According to r2SCAN+rVV10, the reaction [C2H3O2]* + HfCp2Cl2 → Cl* + [C2H3O2]Hf(C5H5)2Cl* (HfCp2Cl2 = dichlorobis(cyclopentadienyl)hafnium) at a full inhibitor layer of acetic acid (bound by AcOH → C2H3O2* + ½ H2; 6.7 per nm²) on Cu(111) (clean surface) (lateral cell area: 1.48 nm²) (remark: a surface atom is drawn up, over an unknown barrier; an unconfirmed saddle) has a QTAIM charge of the reacting Cu atom at the transition state of 0.76 e, a QTAIM charge of the reacting O atom at the transition state of -1.27 e, a QTAIM charge of the reacting Hf atom at the transition state of 2.27 e and a QTAIM charge of the reacting Cl atom at the transition state of -0.68 e.